Calculated properties

| crystal | space group | case | functional | remark | result |
|---|---|---|---|---|---|
| SiO2 on pseudomorphic Si0.75Ge0.25(110) with the in-plane lattice constant of Si | - | Si dangling bond (backed by three Si, a centre of the Pb family) near the interface, 0.9 Å into the Si0.75Ge0.25 from interface 1, total charge 0, reaction: Si-H + H′2 → Si-H′ + HH′ | HISS + transition-state theory with a kT/h prefactor | one path at one site in one model; the same calculation in HSE06 missed its lab check | log10(k_forward [s⁻¹]), ZPE included, at 125 °C -22.7; log10(k_forward [s⁻¹]), ZPE included, at 400 °C -7.9; log10 of the ZPE-corrected reverse rate constant in s⁻¹ at 125 °C -22.4; log10 of the ZPE-corrected reverse rate constant in s⁻¹ at 400 °C -7.7 |
| rock salt AlN with Be on 25% of the cation sites and Ge on 25% of the cation sites | - | stress-free, one quasi-random Al24Be12Ge12N48 cell | LDA | the same calculation in r2SCAN+rVV10 missed its lab check | energy difference from the wurtzite phase, E − E_wurtzite 501.2 meV per formula unit |
| hydroxylated MgO(111), with 13.1 bridging OH per nm² | - | W atom (in F5W; bonded to 5 F, and to O of the surface) of reacted WF6 (split into F5OW (with O from the slab, with no bond to the surface) and F (on Mg)), coverage 1.09 per nm² | PBEsol ΔSCF on r2SCAN+rVV10 geometries | not checked against measurements; other products may be lower; less sure, as electrons probably drifted into a level that the hole pulls down; less sure for a transition metal in a compound | EB(W 4f7/2) − EB(W 4f7/2 of W bonded to 6 F in gas-phase WF6) -5.83 eV |
| Ar at the Σ17 (530)[001] symmetric tilt boundary in bcc Mo | - | 0.87 nm² per solute atom | r2SCAN | not checked against measurements | solute segregation energy at the as-cleaved fracture surface, no redistribution to more stable sites, relative to a substitutional site in bulk Mo (negative means attraction to the surface) -7.01 eV |
| gas-phase ligand-exchange reaction PtF6 + BCl3 → PtClF5 + BCl2F | - | - | ωB97X-D3(BJ) | - | S(products) − S(reactants) at 298 K and 1 bar 26.1 J/(mol K); vibrational zero-point term in ΔrH 0.0 kJ/mol |
| polar orthorhombic (Pca21) ZrO2 with Sn on 6.25% of the cation sites | - | (001) film at 0% biaxial strain, one quasi-random Zr30Sn2O64 cell, uniform polarization reversal through the tetragonal structure | HSE06 on r2SCAN+rVV10 geometries | - | computed band gap Eg (at the transition state) 5.56 eV |
| conversion of Br2 and Cd(OH)(SH)(H2O)2 to SHBr and CdBr(OH)(H2O)2 in an aqueous medium | - | 1 M undissociated species in pure water, implicit solvent only | r2SCAN-D4/SMD//B3LYP-D4 | checked against only a few measurements | free energy of reaction ΔGr (T = 25 °C) -91.1 kJ/mol |
| gaseous Sb(OiPr)2 | - | name: diisopropoxoantimony | ωB97M-V//ωB97X-D3(BJ) | not checked against measurements | adiabatic electron affinity (AEA) 1.29 eV |
| amorphous phase of In-Ga-Zn-O with 5:1:3 cation stoichiometry | - | O atom (bonded to 3 In and 1 Zn; 2.48 Å from the defect) at interstitial H (charge +1; as a hydroxyl; nearest metals Zn at 2.6 Å, In at 2.6 Å, In at 2.7 Å, In at 2.7 Å and In at 2.8 Å) | LAK on r2SCAN geometries | such values missed their lab check; a learned potential made the glass; the sign means little, as η is near 1 | C_Q (e²qQ/h) of ¹⁷O 1.80 MHz |
| Hf(HF)(NH)F* formation from Hf(NH2)F2* on Hf/N-terminated HfN(100) | - | - | harmonic transition-state theory on RPBE//rev-vdW-DF2 | no saddle, and the path may rise further | log₁₀ of the forward rate constant kf (s⁻¹) at 200 °C -16.1; log₁₀ of the forward rate constant kf (s⁻¹) at 300 °C -10.8; log₁₀ of the forward rate constant kf (s⁻¹) at 400 °C -7.1; log10 kr (s⁻¹) for the reverse reaction at 300 °C 6.9 |
| amorphous phase of In-Ga-Zn-O with 2:3:1 cation stoichiometry | - | 102 O atoms, non-defective cell, melt-quench realization 8 | HSE06 on r2SCAN geometries | such values missed their lab check; a learned potential made the glass | avg. ¹⁷O QCC magnitude (C_Q, all sites) 4.39 MHz; ¹⁷O QCC C_Q (mean magnitude over the 63 oxygen atoms coordinated to 3 metal centers) 5.22 MHz; ¹⁷O QCC C_Q (mean magnitude over the 39 oxygen atoms coordinated to 4 metal centers) 3.05 MHz |
| B_Nb substitutional defect in amorphous Ni60Nb40 | - | site average | r2SCAN | a learned potential made the glass | net Bader charge of B -0.69 e; Bader atomic volume of B 10.8 Å^3; on-site magnetic moment of B 0 μ_B; separation of the boron atom from its closest neighbor 2.06 angstrom |
| RuOF4(ads) → RuOF3(ads) + F(ads) on Ru(0001) at a CH3 precoverage of 5.9 nm⁻² | - | in-plane cell area 1.02 nm² | r2SCAN+rVV10//rev-vdW-DF2 | the same calculation in rev-vdW-DF2 missed its lab check on clean surfaces' barriers; the saddle has no imaginary mode on a rigid slab | barrier height from the adsorbed reactant to the transition state 0.45 eV; difference in gas-referenced transition-state energy between the covered and clean surfaces (covered − clean) 0.53 eV |
| the reaction SiH2Br2* → SiH2Br* + Br* on Mo/Si-terminated tetragonal MoSi2(110) | - | - | harmonic transition-state theory on optB88-vdW//rev-vdW-DF2 | the same calculation in rev-vdW-DF2 missed its lab check on barriers; it probably has a faster way to split; the saddle is mainly another motion than the bond's breaking | log₁₀ of the forward rate constant kf (s⁻¹) at 200 °C 10.0; log₁₀ of the forward rate constant kf (s⁻¹) at 300 °C 10.4; log₁₀ of the forward rate constant kf (s⁻¹) at 400 °C 10.7; log10 of the reverse rate constant in s⁻¹ at 300 °C, per site at unit coverages 8.0; common logarithm of the reaction probability per molecule striking the surface from the gas at 300 °C 0.0 |
| amorphous SiOCN with 11% H (modelled as Si40O40N18C10H14) | - | reaction Si-O + HBr → Si-Br + H-O of one molecule with one Si-O bond, at one 1.63 Å bond picked for a low transition state, with the attacked Si bonded to 4 O, and the leaving O to 2 Si at an angle of 144° to the bond, at the transition state | r2SCAN+rVV10 | the glass is a bond-switching model | net atomic charge on the attacked Si (Bader) 3.20 e; Bader charge on the leaving O atom -1.53 e; partial charge (Bader) on the molecule's Br -0.67 e; Bader charge q(H) of the transferred atom 0.62 e |
| wurtzite-phase Zn0.67Mg0.33O (0001) layer between two grounded N-terminated VN (111) contacts | - | 8 cation monolayers, alloy ordered with zigzag chains of the minor cation, misfit taken up by straining the rocksalt VN, atomically abrupt interfaces, no domain walls, numbering starts at the interface with negative polarization charge | r2SCAN+rVV10 | not checked against measurements; an electrode reconstructed | layer-resolved density of states at EF for cation layer 7 0.0013 per eV per cation; layer-resolved density of states at EF for cation layer 8 0.015 per eV per cation |
| GaN | P63mc | Be on Ga's site at the threading mixed (a+c) dislocation, Burgers vector 1/3⟨11-23⟩, line along [0001], glide plane (1-100), lowest core structure found, one defect per 10.4 Å of line | dielectric-dependent r2SCAN hybrid on r2SCAN geometries | the same calculation in r2SCAN missed its lab check in Si; may not be converged with the cell's size | Eb to the dislocation (q = -1, Eb > 0 attractive) 1.73 eV |
| diamond (C) | - | hydrogen interstitial defect complexed with a substitutional sulfur dopant (H_{i}–S_{C}), overall spin moment 1 μB when the defect charge is 0, 0 μB when it is -1 | HISS | - | total mass-weighted distortion ΔQ (0/-1) 0.81 amu^½ Å; largest single-atom relaxation between charge states 0 and -1 0.12 angstrom |
| CaMgSi2O6 (amorphous) | - | one H2O molecule, lowest-energy interstitial site of one cell, centre 1.84 Å from the nearest pristine host atom, shortest contact with the host H···O 1.55 Å, static configuration | r2SCAN+rVV10 | a learned potential made the glass; bonds of the glass change; for the intact gas, which may also react with the glass | net charge of the molecule from Bader analysis -0.07 e; length of the molecule's longest bond 1.027 angstrom; maximum displacement magnitude among the glass matrix atoms 0.84 angstrom; ΔE_strain of the amorphous host 0.94 eV |
| clean TiN(100) surface | - | ordered monolayer of the sulfonic acid C6H6O3S (R-SO3H → RSO3* + ½ H2, R = phenyl), grafting density 3.2 molecules/nm², 2 per simulation cell | r2SCAN+rVV10 on rev-vdW-DF2 geometries | this kind of calculation missed its lab check; such changes were mostly too negative | work function difference (coated minus uncoated) 0.64 eV |
| homogeneous gas-phase protolytic reaction between SiHCl3 and CH3SH producing SiCl3SCH3 and H2 | - | - | ωB97X-D3(BJ) | - | S(products) − S(reactants) at 298 K and 1 bar -41.8 J/(mol K); vibrational zero-point term in ΔrH -13.1 kJ/mol |
| NbLiO3 | R3c | decohesion between adjacent (10-11) planes, LiNbO3-type, stepped cleavage surface, 5.50 × 9.11 Å in-plane cell at an inter-axis angle of 94° | PBEsol on rescaled r2SCAN geometries | not checked against measurements; may depend on the slab's thickness; the slab may have begun to change phase, so it may depend on the thickness | relaxed work of separation W_sep for the lowest-energy structure found with r2SCAN (both surfaces combined) 1.997 J/m2 |
| reaction Ir(MeCp)(cod)* → Ir(cyclo[CCH2CH2CHCHCH2CH2CH])(MeCp)* + H* on Ir(211) precovered with 7.7 NH per nm² | - | 1.82 nm² cell, cod: 1,5-cyclooctadiene | harmonic transition-state theory on rev-vdW-DF2 | this method missed its lab check on clean surfaces' barriers; DFT didn't follow the whole path; may be too fast, as any rise to the separated fragments isn't counted | log₁₀ of the forward rate constant kf (s⁻¹) at 200 °C 1.4; log₁₀ of the forward rate constant kf (s⁻¹) at 300 °C 2.7; log₁₀ of the forward rate constant kf (s⁻¹) at 400 °C 3.6 |
| Zn-doped CaTiO3 perovskite (1 Zn replacing Ca per 8 f.u.) | - | σ = 0, SG Pm | PBEsol | not checked against measurements | lowest Γ-point optical phonon frequency (40-atom cell, no LO-TO splitting) 91 cm-1; highest long-wavelength optical phonon frequency (40-atom cell, no longitudinal-transverse splitting) 802 cm-1 |